Magnéli phase V5O9 (P-1); r²SCAN+D3; net spin moment: 0.50 μB per atom
C15 HfV₂; BLYP; net spin moment: 0.00 μB per atom
ytterbium hexaboride (YbB₆) (Pm3̄m, #221); vdW-DF2; net spin moment: 0.00 μB per atom
lithium gadolinium tetrafluoride (LiGdF₄) (I4₁/a, #88); vdW-DF-cx; net spin moment: 1.17 μB per atom
calcite-type manganous carbonate; DFT-HSE06 (remark: in its own antiferromagnetic order); net spin moment: 0.00 μB per atom
C14 TiMn₂; HSEsol (remark: in its own antiferromagnetic order); net spin moment: 0.00 μB per atom
hexagonal Pd₂Ge; HSE06+D3; net spin moment: 0.00 μB per atom
Ho-211 (BaHo₂CuO₅); DFT (LDA) (remark: in its own antiferromagnetic order; 4f moments left out); net spin moment: 0.00 μB per atom